Simulation summary

| formula | system | functional | remark | EB(O 1s) (E_vac = 0, calibrated to one experimental line) [eV] | ΔBE(O 1s) vs. the substrate peak [eV] | O 1s core-level shift excluding final-state screening, relative to the same line of the substrate [eV] | O 1s final-state shift vs. the substrate line [eV] |
|---|---|---|---|---|---|---|---|
| a-SiO2 (4.1 OH/nm²) | surface O atom (bonded to H and Si; 0.4 Å below the surface's top heavy atom; one of 4 alike) | r²SCAN ΔSCF on r²SCAN+rVV10 geometries | its lab check passed, but had no case like this; one small patch, and a learned potential made the glass; the surface is metastable, as it has a lower form | 538.92 | 0.72 | -0.10 | 0.82 |